First-principles data

amorphous indium gallium zinc oxide with an atomic ratio of In:Ga:Zn = 2:2:1, O atom (neighbours Ga at 1.78 Å (which has 4 O), Zn at 2.00 Å (5 O), In at 2.08 Å (6 O); 3.02 Å from the defect) at interstitial H (charge -1; as H on metal; nearest metals Ga at 1.6 Å, Ga at 2.4 Å, Zn at 2.5 Å, Zn at 3.0 Å and In at 3.5 Å)
functional: HSE06 ΔSCF on r2SCAN geometries
remark: not checked against measurements; a learned potential made the glass; usually not the lowest form at this charge; includes a lasting rearrangement of the glass; without the cell's charged background, about 0.2 eV higher per unit of positive charge
XPS chemical shift ΔEb of the O 1s level relative to its mean in the defect-free film: -0.59 eV

initially bare amorphous InGaZnO4 slab with 6.0 O/nm² removed and 2 Cl added in place of each, removal of one surface atom as InCl3(g), 1.16 nm² slab cell
functional: rev-vdW-DF2//r2SCAN+rVV10
remark: not checked against measurements; a rebuilt layer, which a real surface needn't reach; an upper bound; one patch of a glass that a learned potential made
removal energy at the easiest site found, with any ligands taken from the surface: 0.96 eV